## tetragonal BaO2 (I4/mmm), electrons
PBEsol on HSE06 bands results
a-axis conductivity mass at 300 K: 0.43 mₑ
transport effective mass in the c direction at 300 K: 1.5 mₑ